First-principles data

orthorhombic Cu₁₀InPb (No. 47) / r2SCAN / density of states within about 0.4 eV of the Fermi level: 0.272 states/eV per atom
tetragonal scheelite BiO₄V (No. 88) / sX-LDA / onset of strong absorption (10 per μm): 3.303 eV / reflectance at 589 nm: 19.96 % / refractive index at 589 nm: 2.615 / extinction coefficient at 589 nm: 0.000 / refractive index at 193 nm: 2.637 / extinction coefficient at 193 nm: 1.344; vs measured: BiO4V (phase not stated): refractive index 2.45 (at 670 nm, mean index)